Calculations on BaNbO₃ (space group No. 194) with r²SCAN yield a modulus of rigidity of 62.9 GPa, a Young's modulus of 163 GPa, a Poisson ratio of 0.29, a ρ of 6.35 g/cm3, a bulk modulus (K) of 131 GPa and a universal anisotropy of 0.30.
Calculations on Nb₁₂SnSb₃ (space group No. 47) with r²SCAN yield an unscreened Drude plasma energy of 2.39 eV, a minimum principal-axis bare plasma energy ħω_p,min of 2.25 eV, a lowest plasmon energy ħω_pl of 20.01 eV, an αs (opaque sample) of 40 %, a light transmittance τv of a 10 nm layer of 16 % and a width of the photon-energy range with hyperbolic dispersion of 0.00 eV.
With r²SCAN+rVV10, we obtain for In₄As₃S (space group No. 121) a ρλ along the worst axis of 35.1 ×10⁻¹⁶ Ω m².
With r²SCAN+rVV10, we obtain for C30H30N4O8 (space group P-1) a conduction-band effective mass of 4.20 m0.
Calculations on K₂HgMnCl₆ (space group No. 2) with r²SCAN+U+rVV10 yield an average Bader charge of K of 0.88 e, an average Bader charge of Hg of 0.96 e, an average Bader charge of Mn of 1.47 e and an average Bader charge of Cl of -0.70 e.
With r²SCAN, we obtain for V₆Rh₅Pt (space group No. 71) a ρλ along the worst axis of 13.6 ×10⁻¹⁶ Ω m².
Calculations on Na₂PbO₂ (space group No. 60) with r²SCAN shifted to the HSE06 gap yield a refractive index n (λ → ∞) of 2.03, a high-frequency dielectric constant of 4.12, a refractive index at 589 nm of 2.15, a birefringence Δn at long wavelengths of 0.044, a refractive-index anisotropy at 589 nm of 0.061 and an Abbe no. of 11.
Calculations on Gd₄MgIr (space group No. 216) with r²SCAN yield an average Bader volume of Gd of 26.0 Å3, an average Bader volume of Mg of 28.5 Å3 and an average Bader volume of Ir of 34.1 Å3.
With r²SCAN, we obtain for Ba2Pd2Sn (space group C2/c) an interband ε2 averaged over 800–2500 nm of 28.
With r²SCAN, we obtain for Pd₈AsS₂ (space group No. 12) an optical dielectric constant (real part, 633 nm) of 0.19 and an imaginary part of the relative permittivity at 633 nm of 15.
Calculations on Pb₂WO₅ (space group No. 12) with r²SCAN yield an average Bader charge of Pb of 1.43 e, an average Bader charge of W of 2.90 e and an average Bader charge of O of -1.15 e.
With r²SCAN, we obtain for Sr₂PbTiO₆ (space group No. 14) a m*_DOS (electrons) of 0.59 m0, a NC (300 K) of 1.1e+19 cm^-3, a splitting between the lowest and second-lowest conduction bands of 0.00 eV, an effective hole mass of 3.0 m0, a hole DOS effective mass of 8.7 m0 and an effective valence band density of states (300 K) of 6.4e+20 cm^-3.
Calculations on Cs₂Zn₃Te₄ (space group No. 72) with r²SCAN+rVV10 yield an average Bader volume of Cs of 38.3 Å3, an average Bader volume of Zn of 16.6 Å3 and an average Bader volume of Te of 44.8 Å3.
Calculations on Ba(NH3)2Se2 (space group P-1) with r²SCAN+rVV10 yield a per-atom electron population of the occupied Ba(5p) states of 6.0, an occupied Ba 5p band center relative to the valence band maximum of -12.39 eV, a per-atom electron population of the occupied N(2p) states of 4.3, an occupied N 2p band center relative to the valence band maximum of -5.87 eV, a per-atom electron population of the occupied H(1s) states of 0.5 and an occupied H 1s band center relative to the valence band maximum of -7.72 eV.
Calculations on FeIr (space group R-3m) with r²SCAN yield a highest spin moment in any atom-centred sphere of 3.06 Bohr magnetons.
Calculations on NaCd₂MoF₈ (space group No. 65) with r²SCAN+U yield a ΔHf of -2.67 eV atom⁻¹.
Calculations on Cs₂WCl₄F₂ (space group No. 12) with r²SCAN+U+rVV10 yield a ΔHf of -2.15 eV atom⁻¹.
Calculations on LaNiIn4 (space group Cmcm) with r²SCAN yield a C11 of 120 GPa, a C12 of 40.4 GPa, a C13 of 61.1 GPa, a C22 of 120 GPa, a C23 of 47.1 GPa and a C33 of 107 GPa.
Calculations on K₃Na₃CaI₈ (space group No. 166) with r²SCAN+rVV10 yield a volume per atom of 39.5 Å3/atom.
Calculations on C30H22Cl2CuN2O12 (space group P-1) with r²SCAN+rVV10 yield a ΔHf of -0.14 eV atom⁻¹.
Calculations on NbV₂Ru (space group No. 225) with r²SCAN yield an optical dielectric constant (real part, 633 nm) of -5.9 and an imaginary part of the relative permittivity at 633 nm of 37.
Calculations on Hf₂C (space group No. 164) with r²SCAN yield an intensity reflection coefficient at 450 nm of 33 %, an intensity reflection coefficient at 550 nm of 35 %, an intensity reflection coefficient at 633 nm of 42 % and an intensity reflection coefficient at 650 nm of 41 %.
With r²SCAN+rVV10, we obtain for Sn(BF₄)F (space group No. 9) an average Bader volume of Sn of 23.4 Å3, an average Bader volume of B of 1.0 Å3 and an average Bader volume of F of 14.6 Å3.
With r²SCAN, we obtain for La2Pt2Sn (space group P4/mbm) an interband ε2 averaged over 800–2500 nm of 36.
With r²SCAN+rVV10, we obtain for C₄H₈AgBF₄S₂ (space group No. 2) an energy above the hull (EAH) of 27 meV per atom, an E_coh per atom of 4.32 eV atom⁻¹ and a ρ of 2.43 g/cm3.
Calculations on Ag2InGa (space group R-3m) with r²SCAN yield an imaginary part of the dielectric constant due to interband transitions at 0.5 eV of 67, an imaginary part of the dielectric constant due to interband transitions at 0.75 eV of 37, an imaginary part of the dielectric constant due to interband transitions at 1 eV of 27, an imaginary part of the dielectric constant due to interband transitions at 1.25 eV of 18, an imaginary part of the dielectric constant due to interband transitions at 1.5 eV of 13 and an imaginary part of the dielectric constant due to interband transitions at 2 eV of 13.
With r²SCAN+rVV10, we obtain for BaAg₂SbAs (space group No. 129) a reflection dip wavelength λ_dip of 620 nm and a reflectivity at the dip of 26 %.
With r²SCAN, we obtain for La₂MgPd₃As₄ (space group No. 115) an unscreened Drude plasma energy of 3.22 eV, a minimum principal-axis bare plasma energy ħω_p,min of 2.09 eV, a lowest plasmon energy ħω_pl of 13.63 eV, an αs (opaque sample) of 52 %, a light transmittance τv of a 10 nm layer of 29 % and a width of the photon-energy range with hyperbolic dispersion of 0.00 eV.
Calculations on Pt₂TiS₆ (space group No. 12) with r²SCAN+rVV10 yield a hole DOS effective mass of 2.4 m0, an effective valence band density of states (300 K) of 9.2e+19 cm^-3 and a ΔE(VB1–VB2) of 0.09 eV.
With r²SCAN+rVV10 shifted to the HSE06 gap, we obtain for C₁₄H₁₆N₁₄Zn (space group No. 12) a refractive index n (λ → ∞) of 1.71, a high-frequency dielectric constant of 2.91, a refractive index at 589 nm of 1.74, a birefringence Δn at long wavelengths of 0.146, a refractive-index anisotropy at 589 nm of 0.163 and an Abbe no. of 32.
Calculations on Li₃PuCl₇ (space group No. 8) with r²SCAN+rVV10 shifted to the HSE06 gap yield a refractive index n (λ → ∞) of 1.82, a high-frequency dielectric constant of 3.32, a refractive index at 589 nm of 1.93, a birefringence Δn at long wavelengths of 0.037, a refractive-index anisotropy at 589 nm of 0.076 and a direct optical absorption onset E_onset at 1 μm⁻¹ of 2.34 eV.
Calculations on C₂₈H₂₂CuF₁₂N₈OP₂ (space group No. 5) with r²SCAN+rVV10 yield a per-atom electron population of the occupied Cu(3d) states of 9.3, an occupied Cu 3d band center relative to the valence band maximum of -2.26 eV, a per-atom electron population of the occupied C(2p) states of 2.7, an occupied C 2p band center relative to the valence band maximum of -5.23 eV, a per-atom electron population of the occupied P(3p) states of 0.8 and an occupied P 3p band center relative to the valence band maximum of -8.38 eV.